Computed values

| formula | space group | functional | mean density of states in a window of roughly ±0.4 eV centred on E<sub>F</sub> [states/eV per atom] |
|---|---|---|---|
| C3 Pb7 Si2 | P3m1 | DFT (r2SCAN) | 0.373 |